Simulation summary

Task: estimate the r2SCAN+rVV10 result for the band of the antisymmetric deformation of CH3 bonded to O (mixed with the antisymmetric deformation of CH3 bonded to C; 2 modes per cell) at the reacting site after the step O-H* + Hf(MeCp)2Me(OMe) → O-Hf(MeCp)2(OMe)* + CH4 on α-cristobalite SiO₂(101) slab bearing 4.9 single silanols (≡Si-OH) per square nanometer of surface (cell area 1.6 nm²) (remark: not checked against measurements; the product may have lower forms).
Answer: IR intensity per cell with the field normal to the surface 6.0 km/mol

Task: estimate the rev-vdW-DF2 result for an adlayer of vtms on Cu(111) (0.9 nm² cell, vtms: vinyltrimethylsilane, SiC5H12).
Answer: work function for an areal density of 1.1 adsorbates per nm² 4.13 eV, Δq_Bader per adsorbate (mean, negative for electron gain) at 1.1 nm⁻² -0.09 e, work function for an areal density of 2.2 adsorbates per nm² 3.76 eV and Δq_Bader per adsorbate (mean, negative for electron gain) at 2.2 nm⁻² -0.12 e

Q: What does DFT-r2SCAN give for an O atom (bonded to 3 In and 1 Zn at 2.03 to 2.29 Å) in low-density amorphous InGaZnO₄ (5.24 g/cm³) (melt-quench model no. 6, without defects) (remark: such values missed their lab check; a learned potential made the glass)?
A: The ¹⁷O quadrupole coupling C_Q (eQV_zz/h) is -2.66 MHz and the quadrupolar asymmetry parameter ηQ is 0.77.

Q: What does r2SCAN+rVV10 give for a rocksalt-structured MgO/BeO superlattice with (110) interfaces ((m, n) = (1, 1) cation planes, stress σ = 0, SG P21, apc ≤ bpc) (remark: not checked against measurements; the rock-salt cell is probably only metastable)?
A: The lattice parameter a is 4.211 Å, the unit-cell dimension b is 4.217 Å, the c lattice parameter is 4.076 Å, the volume per formula unit is 18.08 Å^3 and the largest deviation of α, β or γ from 90° is 2.4 °.

Q: What does rev-vdW-DF2 give for the reaction CH3C(O)2CHC(CH2)O* → CH3C(O)2CC(CH2)O* + H* on Rh(211) (remark: this method missed its lab check)?
A: The energy barrier for the surface reaction from the adsorbed initial state is 0.77 eV.

Task: estimate the r2SCAN+rVV10 result for a surface Ta atom (bonded to 6 N; 2.9 Å below the surface's top heavy atom; one of 12 alike) of bare θ-TaN(0001), ending in Ta.
Answer: d_min(Ta–N) 2.20 Å and d_max(Ta–N) 2.23 Å

Task: estimate the r2SCAN ΔSCF on r2SCAN+rVV10 geometries result for a C atom (in C13H17HfO; bonded to H, 2 C and Hf; one of 8 alike) of the adsorbed product of the step Si-H* + Hf(MeCp)2Me(OMe) → Si-Hf(MeCp)2(OMe)* + CH4 on Si(100)-(2×1) with the dangling bond of every dimer atom saturated by one H (at a coverage of 0.85/nm²) (remark: its lab check passed, but had no case like this; the product may have lower forms).
Answer: C 1s BE (vs. E_vac of the adsorbate-free surface, one-point calibration to experiment) 289.50 eV

Task: estimate the r2SCAN+rVV10//rev-vdW-DF2 result for Ru(hfac)(CO)* dissociation to Ru(CO)* + hfac* on the (0001) facet of ruthenium (hfac: hexafluoroacetylacetonate) (remark: the same calculation in rev-vdW-DF2 missed its lab check; the saddle has no imaginary mode on a rigid slab).
Answer: energy barrier for the surface reaction from the adsorbed initial state 0.71 eV

Task: estimate the harmonic transition-state theory on rev-vdW-DF2 result for the reaction cyclo[C(CCH)CCHCHCHCH]* → cyclo[C(C)CCHCHCHCH]* + CH* on Mo(110) precovered with 10.7 O per nm² (surface cell area 1.12 nm²) (remark: this method missed its lab check on clean surfaces' barriers; the layer has a lower arrangement that the search missed; the barrier may be too high, as the path starts above the reactants' lowest state; the layer rearranges into a higher form than its reference, and a lower one may exist).
Answer: log10(k_rev/s⁻¹) at 300 °C, per site at unit coverages -0.9

Q: What does DD-PBE0 on HSE06 geometries give for C at the Al position adjacent to an Al vacancy defect in α-alumina (charge +1, spin 3/2, about C1 symmetry, nucleus: Al with 6 O at 1.89 to 1.95 Å, part of the defect, 3.71 Å from the atom with the most spin) (remark: a state with opposed spins is lower; the ground state is unsure; the isotropic part lacks core polarization)?
A: The isotropic ²⁷Al HFCC is -0.10 MHz and the ²⁷Al anisotropic hyperfine constant b (A∥ = a + 2b) is 0.18 MHz.

Task: estimate the scalar-relativistic r2SCAN result for the titanium–tantalum neutral-atom pair in isolation (collision treated classically, repulsive wall only, lowest state found, as a function of relative translational energy) (remark: not checked against measurements).
Answer: transport cross-section σtr at E = 100 eV 3.95 Å², transport cross-section σtr at E = 300 eV 2.57 Å², transport cross-section σtr at E = 1000 eV 1.47 Å² and transport cross-section σtr at E = 3000 eV 0.786 Å²

Q: What does DFT-r2SCAN give for Ni in place of Si at the coincidence phase boundary where Si-terminated NiSi₂(111) meets Si-terminated 3C-SiC(111) (antisite at an Si site, 2.5 Å from the interface plane, 1.13 nm² of interface per antisite, matching 9:13 surface unit cells, rotated 13.9°, SiC at 2.9% and 2.9% strain) (remark: not checked against measurements; an idealized interface, with no sites tried inside the SiC)?
A: The segregation energy from substitutional solution in the NiSi₂ bulk (negative when the solute is bound) is 0.52 eV.